| Crystal | Space group | Theory | Remark | Result |
|---|---|---|---|---|
| Ag2CdGeS3Se | Cm | HSE12s | - | volume 24.1 Å³/atom |
| In3AlSb2Te6 | C2/m | r²SCAN | - | energy of formation -0.24 eV/atom |
| Cd3PbS3Te | P3m1 | HISS | - | theoretical band gap 1.54 eV |
| Rb2CAs2 | C2/m | r²SCAN | without LO-TO splitting | top optical phonon 1120 cm-1 |
| Hf4AlSnC2 | P-6m2 | optB88-vdW | doubtful: it includes the strain energy of another functional's geometry | energy of formation -0.82 eV/atom |
| PbYAgS2Se | Cmcm | PET-OMAD-S (machine-learned potential) | - | lowest optical phonon at the zone centre (negative if imaginary) 12.79 cm⁻¹ |
| antiperovskite Ti3InN | - | r²SCAN | - | volume 14.7 Å³/atom |
| AuZn2Ga | R3m | HSE | - | theoretical band gap 0.00 eV |
| LaZnGe2Si | I4mm | GGA-PBEsol | - | density of states within about 0.2 eV of the Fermi level 0.341 states/eV per atom; shear modulus (Hill average) 18.85 GPa; Young's modulus (Hill average) 52.51 GPa; elastic constant C11 118.9 GPa; elastic constant C12 79.92 GPa; elastic constant C13 41.26 GPa |
| Sc2TiZnC | P4/mmm | r²SCAN | - | volume 16.7 Å³/atom |
| Ti2HfNbC4 | P4mm | GGA-PBEsol | - | lowest optical phonon at the zone centre (negative if imaginary) 146.7 cm⁻¹; resistivity from phonons at 300 K (in the basal plane) 21.61 μΩ cm; resistivity from phonons at 300 K (along c) 16.57 μΩ cm; electron-phonon coupling constant λ 0.433; electrons' mean free path at 300 K 7.592 nm |
| Ga4In2PSb5 | P3m1 | r²SCAN | - | lattice constant a 4.362 Å; lattice constant c 21.45 Å; density 5.396 g/cm³; mean distance to the nearest neighbour 2.628 Å; shortest distance from Sb to its first shell of neighbours 2.645 Å; longest distance from Sb to its first shell of neighbours 2.813 Å |